| Formula | Space group | System | Functional | Remark | Result |
|---|---|---|---|---|---|
| MoTeSe | - | sheet | GGA-PBEsol | - | mean NN distance 2.599 angstrom; vertical height h between the lowest and highest atoms 3.865 angstrom; unit-cell parameter a 3.318 angstrom; lattice constant b 5.732 angstrom; average Mo-site bond length (6 nearest neighbors) 2.630 angstrom |
| hcp Fe | No. 194 | uniaxial [11-20] strain of +3% | PET-OMAD-S (machine-learned potential) | without LO-TO splitting | highest optical phonon frequency at Γ 303 cm⁻¹ |
| CrKP2S7 | No. 5 | - | DFT-LDA | - | largest local magnetic moment (spin contribution) 3.112 μ_B |
| Ga3Li | No. 221 | cell parameters taken from LuGa3 | GGA-PBEsol | - | calculated energy gap 0.00 eV |
| Al7Pt | No. 47 | - | EAM (force field) | - | GH 36.39 GPa; Hill Young's modulus EH 95.50 GPa |
| C2Si3 | No. 8 | uniaxial [100] strain of -1.2% | MACE-MPA-0 (machine-learned potential) | - | energy relative to the unstrained structure 1.085 meV per atom; longitudinal stress in uniaxial tension (+) or compression (−) -2.450 GPa |
| Li4SrTe2Br2 | P4/mmm | - | PW91 | - | hole effective mass mh* harmonically averaged over directions 1.280 m0 |
| Cs3Bi | Fm-3m | - | HSE | - | calculated minimum direct band gap 1.426 eV |